{"compound": "monoclinic hafnium oxide", "system": "Fe(Hf) center, charge +2, spin 3, about C1 symmetry, nucleus: O with 3 Hf at 2.14 to 2.21 Å, 2.91 Å from the atom with the most spin", "method": "PBEsol on HSE06 geometries", "remark": "a lower, rearranged state exists; not a gapped ground state in this method", "¹⁷O hyperfine coupling (Axx + Ayy + Azz)/3 [MHz]": -4.22, "anisotropic ¹⁷O hyperfine coupling constant b (A∥ = a + 2b) [MHz]": -14.4, "CQ(¹⁷O) [MHz]": -7.93, "atomic spin population (Voronoi partitioning) [electrons]": 0.555}
{"compound": "alpha-quartz SiO2", "space_group": "P3221", "system": "As on Si's site next to P on Si's site, charge +1, spin 1/2, about C1 symmetry, nucleus: O with 1 P at 1.52 Å and 1 As at 2.01 Å, 2.01 Å from the atom with the most spin", "method": "PBEsol on HSE06 geometries", "remark": "this charge is never the stable one", "¹⁷O hyperfine coupling (Axx + Ayy + Azz)/3 [MHz]": -144, "anisotropic ¹⁷O hyperfine coupling constant b (A∥ = a + 2b) [MHz]": -35.3, "CQ(¹⁷O) [MHz]": -5.67, "atomic spin population (Voronoi partitioning) [electrons]": 0.220}
{"compound": "α-alumina", "space_group": "No. 167", "system": "P(Al) center, charge -3, spin 1/2, about C1 symmetry, nucleus: O with 3 Al at 1.77 to 1.83 Å, 2.38 Å from the atom with the most spin", "method": "r2SCAN on HSE06 geometries", "remark": "this charge is never the stable one; in a test radical the isotropic part was over 25% off the all-electron value", "¹⁷O hyperfine coupling (Axx + Ayy + Azz)/3 [MHz]": -80.9, "anisotropic ¹⁷O hyperfine coupling constant b (A∥ = a + 2b) [MHz]": -13.2}